Calculated properties

compound; symmetry; case; functional; remark; result
Zn₃Mg₃Se₅Te; P3m1, trigonal; -; r2SCAN; -; electron effective mass m* 0.16 m_e
Rb₄HgSb₂; R3̄m, rhombohedral; -; r2SCAN; -; electron effective mass m* 0.26 m_e
BeCd₃Se₂Te₂; Fmm2, orthorhombic; -; DD-r2SCANH; -; theoretical bandgap 2.05 eV
RbK₃Na₂As₂; P3m1, trigonal; -; N12-SX; -; theoretical bandgap 0.67 eV
Hf3ZrN4Se2; Cm; -; PET-OMat-S (machine-learned potential); -; K0 153 GPa
BaCd₅; P6/mmm, hexagonal; -; HSE06; -; volume per atom 27.0 Å^3/atom
SrAlInSnO₆; R3, rhombohedral; -; MACE-MPA-0+D3(BJ) (machine-learned potential); -; "GH 51.66 GPa; Young's modulus (Voigt–Reuss–Hill average) 132.6 GPa; highest Γ-point phonon frequency of the simulation cell 583.7 cm-1; ΔH_mix relative to SrIn₂SnO₆ (R3̄) and SrAl₂SnO₆ (R3̄) 17.76 meV/atom; Hill-averaged Poisson ratio 0.284; isotropic aggregate VP 5.831 km s⁻¹"
RbPN₂; Fd3̄m, cubic; -; PBEsol; -; "GH 115.2 GPa; Young's modulus (Voigt–Reuss–Hill average) 283.5 GPa; elastic modulus C11 266.3 GPa; elastic modulus C12 129.6 GPa; elastic modulus C44 163.5 GPa"
Cu₂ZnGeTe₃S; Cm, monoclinic; -; HSE06; -; theoretical bandgap 0.49 eV
InGaAl4N6; P3m1; -; evGW@r2SCAN; -; theoretical bandgap 3.02 eV
LiRuF₆; P312, trigonal; +1% equibiaxial strain in (112̄0); vdW-DF-C09; -; "largest on-site spin moment 1.964 μB; E_strain 0.526 meV/atom; average in-plane normal stress (+ tensile, − compressive) 0.725 GPa"
KLaTe₂; R3m, rhombohedral; -; PBE0; -; theoretical smallest valence-to-conduction band gap at the same k-point 3.555 eV
Hf₂SnSb₃; P4̄m2, tetragonal; +2.25% biaxial (100) strain at constant perpendicular cell length; HSE06; without LO-TO splitting; highest-frequency Γ mode without LO–TO splitting 185 cm-1
Nb₃MoRu₂; Cmmm, orthorhombic; -1.5% equibiaxial strain in (001); PBEsol; -; "N(E) within ~0.2 eV of EF 0.724 states/eV per atom; E_strain 8.323 meV/atom; average in-plane normal stress (+ tensile, − compressive) -5.535 GPa"
In₅NP₄; R3m, rhombohedral; -3% uniaxial strain parallel to [0001]; SevenNet-0 (machine-learned potential); -; lowest zone-center optical phonon frequency (negative if imaginary) 37.31 cm-1
In5GaAs2Sb4; C2; +4.5% biaxial strain in the (001) plane; SOGGA; -; lowest zone-center optical phonon frequency (negative if imaginary) 39.66 cm-1
Zn6ZrO8; Fm-3m; -; PBEsol+U+D3(BJ)-ATM; -; "direction-averaged hole mass mh (harmonic mean) 0.905 m_e; GH 66.63 GPa; Young's modulus (Voigt–Reuss–Hill average) 175.1 GPa; elastic modulus C11 225.0 GPa; elastic modulus C12 122.9 GPa"
CdZn₅Te₆; P4̄m2, tetragonal; -; DD-r2SCANH; -; theoretical bandgap 2.32 eV
TaNbSn; I4mm; -; rVV10; -; volume per atom 19.7 Å^3/atom
ordered Sn₀.₅Ge₀.₅Se₂; C2/m, monoclinic; -1.5% equibiaxial strain in (100); BEEF-vdW; doubtful: the gap is so narrow that the bands may be crossed or inverted; theoretical bandgap 0.11 eV
Ac4Se3SBr4; I-42m; -; PBEsol; -; theoretical bandgap 2.50 eV
ZrGa₇; Fm3̄m, cubic; -; PET-MAD-S 1.6 (machine-learned potential); -; volume per atom 17.4 Å^3/atom
ReRh₂; Immm, orthorhombic; -; HISS; -; "N(E) within ~0.2 eV of EF 0.500 states/eV per atom; average electron speed at the Fermi level 7.297 10⁵ m/s; GH 209.2 GPa; Young's modulus (Voigt–Reuss–Hill average) 527.8 GPa; Hill-averaged Poisson ratio 0.261; isotropic aggregate VP 6.357 km s⁻¹"
NaHTe; P2₁/m, monoclinic; -; r2SCAN; without LO-TO splitting; highest-frequency Γ mode without LO–TO splitting 2054 cm-1